When orthorhombic InAlN2 in Pmn21, #31 is calculated with DFT-PBE, the highest zone-center phonon frequency of the computed cell is 703.9 1/cm.
We ran DFT (LDA) on Al substituting for Ga (6-fold site) in InGaSb2 in Cm (1 in 8) (remark: doubtful: it includes the strain energy of another functional's geometry) and found that its substitution energy E_sub is 0.02 eV.
When the (010) surface of MgZn2O3 in Imm2 (14.7 Å film) is calculated with DFT-PBE, the EA is 4.55 eV.
When trigonal zirconium ditelluride in P-3m1, #164 (with -0.75% equibiaxial strain applied parallel to (0001)) is calculated with DFT-r2SCAN, the electronic DOS in a window of about ±0.4 eV centered on the Fermi energy is 0.293 states/eV per atom.
When orthorhombic Al2InGaSe4 in I222, #23 is calculated with DFT-PBEsol, the electronic DOS in a window of about ±0.4 eV centered on the Fermi energy is 0.074 states/eV per atom.
We ran MACE-MPA-0 (machine-learned potential) on a neutral V_Mg center in rhombohedral MgZnO2 in R-3m, #166 (biaxial ε_∥ = +2.4% in (0001) ({111} in cubic indices), 28 atoms/cell, μ_i from the pure elements) and found that its formation energy is 6.00 eV.
When a (10-10)-oriented surface of hexagonal nickel(II) sulfide (9.0 Å slab) is calculated with DFT-r2SCAN (remark: doubtful: it includes the strain energy of another functional's geometry), the surface energy is 0.61 J m-2.
We ran DFT-PBEsol on a neutral Mo vacancy in BaMo6S8 in R-3 (30-atom cell, from the pure elements) and found that its formation energy is 2.70 eV.